First-principles data

We ran r2SCAN on Sr2RhPt3Si4 [#115] and found that its B0 is 124 GPa.
We ran r2SCAN on La2Pd4Zn5 [#69] and found that its width of the energy range where the principal components of Re ε differ in sign is 0.00 eV and its avg. Im ε_inter for λ from 800 to 2500 nm is 41.
We ran HSE06 on YMg2CBi [#123] and found that its calculated band gap with SOC is 0.00 eV.
We ran r2SCAN on TaCrGaC [#186] and found that its atomic volume is 13.2 Å^3/atom.
When NbSeI [#160] is calculated with r2SCAN+rVV10, the effective mass of holes in the a–b plane is 11 m_0 and the mh* (∥ c) is 24 m_0.
When GdPdP [P63/mmc] is calculated with r2SCAN, the gadolinium 5d occupation number per atom is 2.0, the centroid of the occupied Gd 5d PDOS (EF = 0) is -3.29 eV, the gadolinium 4f occupation number per atom is 7.1, the centroid of the occupied Gd 4f PDOS (EF = 0) is -5.68 eV, the palladium 4d occupation number per atom is 9.2 and the centroid of the occupied Pd 4d PDOS (EF = 0) is -3.93 eV.
We ran r2SCAN on PbTm2S4 [#62] and found that its Vzz(Pb) is -3.37 ×10²¹ V/m² and its electric field gradient asymmetry η at the lead nucleus is 0.91.
When YbCd3O4 [#65] is calculated with r2SCAN, the density of electronic states at εF is 0.60 per eV per atom.
When K2SrOsO5 [#71] is calculated with r2SCAN, the avg. spin mag. moment per Os (own + induced) is 1.52 μ_B.
We ran r2SCAN+U on RbPuO4 [#14] and found that its rubidium 4p occupation number per atom is 6.0, its VBM-referenced center of mass of the occupied Rb 4p partial DOS is -8.54 eV, its plutonium 6d occupation number per atom is 1.6, its VBM-referenced center of mass of the occupied Pu 6d partial DOS is -3.17 eV, its plutonium 5f occupation number per atom is 4.8 and its VBM-referenced center of mass of the occupied Pu 5f partial DOS is -1.65 eV.
We ran r2SCAN+rVV10 on C20H18Br4Cl2I2N2O2 [P-1] and found that its mean Bader charge on chlorine atoms is -0.17 e.
We ran r2SCAN+rVV10 on In2Se [#141] and found that its wavelength of the dip in R(λ) is 540 nm and its reflectance at the dip is 50 %.
We ran r2SCAN shifted to the HSE06 gap on BaSi2O2N2 [#60] and found that its refractive index in the long-wavelength limit is 1.86, its electronic dielectric constant is 3.44, its optical constant n at 589 nm is 1.88, its birefringence Δn at long wavelengths is 0.034, its double refraction for 589 nm light is 0.035 and its Abbe value is 53.
When La6Rh2In [#12] is calculated with r2SCAN, the La 5d contribution to N(EF) in states per eV per La atom is 0.78, the La 4f contribution to N(EF) in states per eV per La atom is 0.098, the Rh 4d contribution to N(EF) in states per eV per Rh atom is 0.23, the In 5s contribution to N(EF) in states per eV per In atom is 0.021 and the In 5p contribution to N(EF) in states per eV per In atom is 0.46.
When Hf3CoPd2Zn3 [#189] is calculated with r2SCAN, the reflectivity for light of wavelength 450 nm is 49 %, the reflectivity for light of wavelength 550 nm is 48 %, the reflectivity for light of wavelength 633 nm is 52 % and the reflectivity for light of wavelength 650 nm is 54 %.
We ran r2SCAN on Ag2MgP2S6 [#15] and found that its B0 is 31 GPa.